{"formula": "sapphire (aluminum(III) oxide)", "case": "Co-for-Al substitution, charge -2, spin 1, about C3 symmetry, nucleus: Co with 6 O at 2.04 to 2.18 Å, part of the defect and with the most spin", "xc": "HSE", "remark": "transition-metal guests' couplings missed their lab check; the orbital term is left out, and may be large", "⁵⁹Co isotropic hyperfine parameter a [MHz]": -183, "axial part (A∥ − A_iso)/2 of the ⁵⁹Co hyperfine coupling [MHz]": -4.26}
{"formula": "GeH4 adsorbed on hydroxylated β-Ga2O3(010), with 5.8 terminal OH and 5.8 bridging OH per nm²", "case": "coverage 0.73 per nm², intact", "xc": "r2SCAN+rVV10", "shortest non-bonded adsorbate H to surface Ga distance [Å]": 2.47, "largest adsorption-induced change in Ge-H bond length [Å]": 0.012}
{"formula": "the aqueous cleavage of the In-N bond of InCl2(H2O)-NHIn(OH)2(H2O) (a cluster model of InN) by H2O2 (keeping its O-O bond)", "case": "3 further explicit waters, etchant at 1 mol/L, a path on which the metal first binds the new group", "xc": "ωB97M-V/SMD//B3LYP-D4", "remark": "this method missed its lab check; the metal has fewer neighbors than in many solids, so may react far more easily than its film; the metal may hold too few waters; ωB97M-V's barriers on metals are below measured ones; forms with a further bridge, which can be much lower, were left out", "largest free energy barrier at 25 °C measured from the reactants or any preceding minimum [kJ/mol]": 61.4, "log10 of the Eyring rate constant per bond (s⁻¹) at 25 °C and 1 M etchant": 2.0}
{"formula": "4H-carborundum", "case": "F–Sc complex (F_C–Sc_Si), 4H phase, S = 1/2 center at the C h site and Si k site, net charge +1 e, local symmetry close to Cs", "xc": "DD-PBE0 on HSE06 geometries", "spin population summed over all C atoms [electrons]": 0.24, "spin population summed over all F atoms [electrons]": 0.11, "spin population summed over all Sc atoms [electrons]": 0.10, "spin population summed over all Si atoms [electrons]": 0.56}
{"formula": "gaseous AlF2I", "case": "name: difluoroiodoaluminium", "xc": "binary-encounter-Bethe (BEB) theory on G0W0 levels//ωB97X-D3(BJ)", "remark": "not checked against measurements", "electron-impact total ionization cross section (TICS) at 12 eV [Å²]": 0.370, "electron-impact total ionization cross section (TICS) at 15 eV [Å²]": 1.51, "electron-impact total ionization cross section (TICS) at 20 eV [Å²]": 3.62, "electron-impact total ionization cross section (TICS) at 30 eV [Å²]": 6.60, "electron-impact total ionization cross section (TICS) at 50 eV [Å²]": 8.88, "electron-impact total ionization cross section (TICS) at 70 eV [Å²]": 9.35}
{"formula": "aluminium arsenide (AlAs)", "sg": "F-43m", "case": "strained along the (100) plane normal, no lateral cell relaxation", "xc": "HSE06 on r2SCAN geometries", "remark": "on a coarse k-mesh that may miss the band edges", "Eg at σ_max(r2SCAN) [eV]": 0.00}
{"formula": "one Xe atom on free-standing monolayer h-BN with a 13-atom hole (the three rings about one B) whose 9 rim atoms each carry one H", "xc": "rev-vdW-DF2 on r2SCAN+rVV10 geometries", "remark": "r2SCAN+rVV10 missed its lab check on the few such cases measured; partly strain, at r2SCAN+rVV10's lattice constant", "ΔE‡ for passage through the sheet from the physisorption well [eV]": 0.094}
{"formula": "amorphous In-Ga-Zn-O (In:Ga:Zn = 1:2:1)", "case": "Ga atom (bonded to 4 O; 3.83 Å from the defect) at an O vacancy (charge +2; the missing O was bonded to 1 In, 1 Ga and 2 Zn; nearest metals Ga at 2.5 Å, In at 2.6 Å, Zn at 2.6 Å, Zn at 3.4 Å and Ga at 3.5 Å)", "xc": "r²SCAN", "remark": "not checked against measurements; a learned potential made the glass; without the cell's charged background, about 0.2 eV higher per unit of positive charge; with the core hole its sign may differ", "initial-state contribution to the Ga 1s binding energy shift from the average over Ga atoms in the defect-free film [eV]": -0.14, "initial-state gallium 1s core-electron binding energy minus that of the same atom without the defect [eV]": 0.11}
{"formula": "monoclinic hafnium(IV) oxide", "case": "Ca–vacancy complex (Ca_Hf–V_O), on O bonded to 3 Hf at 2.08 Å on average, magnetization 1 μB per cell at charge +1 and 0 μB per cell at charge 0", "xc": "HISS", "remark": "one charge is never the lowest (negative U); from an extrapolated curve; such values missed their lab check", "Franck–Condon relaxation energy in charge state +1 after a vertical transition from charge state 0 [eV]": 1.44, "Huang–Rhys factor for lattice relaxation after the charge-state change 0 → +1, evaluated in charge state +1": 42}
{"formula": "hydroxylated monoclinic ZrO2(-111) surface (4.5 bridging OH/nm²)", "case": "Zr atom (in C3H9NOZr; bonded to N and O, and to 3 O of the surface) of the adsorbed product of the step (O)2Zr(NEtMe)2* + H2O → (O)2Zr(NEtMe)(OH)* + HNEtMe (earlier: Zr(NEtMe)4 binds at O-H and loses NEtMe as HNEtMe, then the grafted group loses NEtMe as HNEtMe to another O-H), adsorbate coverage of 0.75 per nm²", "xc": "r2SCAN ΔSCF on r2SCAN+rVV10 geometries", "remark": "its lab check passed, but had no case like this; the product may have lower forms; less sure for a transition metal in a compound", "Zr 3d5/2 relative binding energy (substrate line set to zero) [eV]": -0.70, "initial-state Zr 3d5/2 chemical shift referenced to the substrate signal [eV]": -0.90, "final-state component of the Zr 3d5/2 CLS (referenced to the substrate line) [eV]": 0.20}
{"formula": "rhenium (Re)", "sg": "P6_3/mmc", "case": "Y dissolved", "xc": "PBEsol on r2SCAN geometries", "remark": "the same calculation in r2SCAN missed its lab check on differences between solutes; may not be converged with the cell's size; this route is in doubt", "equilibrium vacancy-mechanism diffusion activation energy Q, measured from its lowest-energy site [eV]": 4.32}
{"formula": "gas-phase ligand exchange Rh(Me-amd)(CO)2 + SiH2Cl2 → RhCl(CO)2 + SiH2ClN(C(CH3)(NCH3))(CH3)", "case": "Me-amd: N,N'-dimethylacetamidinate", "xc": "r2SCAN-D4//ωB97X-D3(BJ)", "remark": "not checked against measurements", "298 K reaction enthalpy [kJ/mol]": 67.8}
{"formula": "bare AlN(10-10)", "case": "C atom (in C3H8N; bonded to 3 H and N) of reacted Hf(NEtMe)4 (split into C9H24HfN3 (on Al and N) and C3H8N (on Al)), coverage 0.59 per nm²", "xc": "PBEsol ΔSCF on r2SCAN+rVV10 geometries", "remark": "not checked against measurements; other products may be lower", "C 1s CLS referenced to C bonded to 3 H and N in free Hf(NMeEt)4, average of 4 like atoms [eV]": -0.47}
{"formula": "a shorted capacitor of polar (Pca21) Hf0.5Zr0.5O2 (001) between Ti-ended TiC(111) electrodes", "case": "8 cation planes thick, ordered alloy, rock-salt TiC strained to fit the film, abrupt single-domain model, polarization counted from cubic fluorite, polarized from bottom to top, with one O moved from the film's outermost layer into the electrode at the top interface, one per 79 Å², neutral cell", "xc": "r2SCAN+rVV10", "remark": "not checked against measurements; an electrode reconstructed; the defect may be spread over several sites; the film became distorted at an interface", "relaxed vacancy–Zr nearest-neighbor distance [Å]": 1.98, "relaxed vacancy–O nearest-neighbor distance [Å]": 2.34, "relaxed vacancy–Hf nearest-neighbor distance [Å]": 2.24, "relaxed O–Ti nearest-neighbor distance of the moved O [Å]": 2.05, "relaxed O–C nearest-neighbor distance of the moved O [Å]": 2.99}
{"formula": "monoclinic P21/c Hf0.5Zr0.5O2 co-doped with Al (12.5%) and Mo (6.25%) on the cation sublattice", "case": "unstressed, disorder represented by a single Hf13Zr13Al4Mo2O64 quasirandom cell", "xc": "DFT-LDA", "remark": "not checked against measurements", "pseudocubic short-axis length [Å]": 5.021, "middle pseudocubic lattice parameter [Å]": 5.072, "longest cell edge in the pseudocubic setting [Å]": 5.238}
{"formula": "amorphous In-Ga-Zn oxide (In:Ga:Zn = 5:1:6)", "case": "O atom (bonded to 1 In, 1 Ga and 1 Zn at 1.79 to 2.05 Å), defect-free, quenched sample 6", "xc": "LAK on r2SCAN geometries", "remark": "such values missed their lab check; a learned potential made the glass", "¹⁷O quadrupolar coupling constant C_Q [MHz]": 4.59}
{"formula": "polar o-HfO2 with 6.25% of the cations replaced by Er and 1.56% of the O sites left vacant as compensation", "case": "coherent with the (001) plane of the polar phase at +2% biaxial strain, in its own most stable orientation, one SQS supercell (Hf30Er2O63)", "xc": "r2SCAN+rVV10", "remark": "not checked against measurements", "pseudocubic short-axis length [Å]": 4.976, "middle pseudocubic lattice parameter [Å]": 5.132, "longest cell edge in the pseudocubic setting [Å]": 5.349}
{"formula": "SiH2Cl2/RuO2(110), clean surface", "case": "intact molecule, surface coverage 0.85 nm^-2", "xc": "r2SCAN+rVV10", "remark": "this method missed its lab check; the slab's magnetism is unchecked; the slab's magnetism is probably much exaggerated; at best metastable, as a reacted form is lower in r2SCAN+rVV10", "binding energy to the surface (negative if bound) [eV]": -1.34}
{"formula": "B out-diffusion at the Si/Ti-terminated C54-TiSi2(131) surface", "case": "axes a < b < c, 1.4 B atoms/nm², from its most stable site 2.15 to 4.3 Å deep to that up to 2.15 Å deep", "xc": "rev-vdW-DF2 + harmonic transition-state theory", "remark": "not checked against measurements; the saddle leads to a state with a displaced host atom", "log10 k (k in s⁻¹) at 200 °C": 6.7, "log10 k (k in s⁻¹) at 300 °C": 7.9, "log10 k (k in s⁻¹) at 400 °C": 8.7}
{"formula": "single Sb adatom at a close-packed step of fcc Co(100)", "xc": "RPBE", "remark": "the same calculation in r2SCAN+rVV10 missed its lab check on barriers", "activation energy for adatom hopping on the upper terrace [eV]": 0.582, "barrier to adatom hopping along the ascending step edge, on the lower terrace side [eV]": 0.304, "Ea for step descent by hopping (initial state at the upper step edge) [eV]": 0.909, "step-edge (Ehrlich–Schwoebel) barrier for interlayer hopping, descent saddle minus terrace saddle [eV]": 0.325, "exchange barrier for interlayer transport down the step, measured from the upper-edge site [eV]": 0.916, "Ehrlich–Schwoebel barrier for exchange (step-descent saddle energy minus terrace saddle energy) [eV]": 0.333}
{"formula": "gaseous PH(NEtMe)2", "case": "name: bis(ethylmethylamino)phosphine", "xc": "binary-encounter-Bethe (BEB) theory on Hartree-Fock orbitals with an ωB97M-V threshold", "remark": "not checked against measurements", "Maxwell-averaged electron ionisation rate coefficient ⟨σv⟩ at Te = 2 eV [m³/s]": 7.5e-16, "Maxwell-averaged electron ionisation rate coefficient ⟨σv⟩ at Te = 3 eV [m³/s]": 5.2e-15, "Maxwell-averaged electron ionisation rate coefficient ⟨σv⟩ at Te = 5 eV [m³/s]": 3.1e-14, "Maxwell-averaged electron ionisation rate coefficient ⟨σv⟩ at Te = 10 eV [m³/s]": 1.6e-13}
{"formula": "hafnium zirconate (HfZrO4)", "sg": "Pc", "case": "Fe-for-Hf substitution, N↑ − N↓ equivalent to 4 μB at q = +2 and 5 μB at q = +1, higher-lying local minimum at q = +2", "xc": "HISS", "remark": "the same atoms are lower as another defect; may be a broken-symmetry spin state; the spin is unsure", "generalised configuration coordinate offset ΔQ between the +2 and +1 charge states [amu^½ Å]": 3.41, "largest atomic displacement between the +2 and +1 charge states [Å]": 0.17}
{"formula": "intermediate in the aqueous cleavage of the Y-O bond of Y(OH)2(H2O)-OSi(OH)3 (a cluster model of a silicate of Y) by H2O2 (keeping its O-O bond)", "case": "3 further explicit waters, etchant at 1 mol/L, a path on which the metal first binds the new group; at this point: with the bond whole and a new group other than water on the metal", "xc": "ωB97M-V/SMD//B3LYP-D4", "Y-O WBO (bond to leaving group)": 0.46, "IAO charge on the central Y atom [e]": 1.41, "IAO charge on the leaving O [e]": -1.01}
{"formula": "amorphous In-Ga-Zn-O (In:Ga:Zn = 1:4:1)", "case": "O atom (bonded to 2 Ga and 2 Zn; 2.92 Å from the defect) at an O vacancy holding two H (charge +2; as one H on metal and a hydroxyl; the missing O was bonded to 3 Ga and 1 Zn; nearest metals Ga at 1.8 Å, Ga at 2.0 Å, Ga at 2.4 Å, Zn at 2.7 Å and Ga at 3.5 Å)", "xc": "r²SCAN", "remark": "not checked against measurements; a learned potential made the glass; without the cell's charged background, about 0.2 eV higher per unit of positive charge; with the core hole its sign may differ", "initial-state contribution to the O 1s binding energy shift from the average over O atoms in the defect-free film [eV]": -0.04, "initial-state oxygen 1s core-electron binding energy minus that of the same atom without the defect [eV]": -0.25}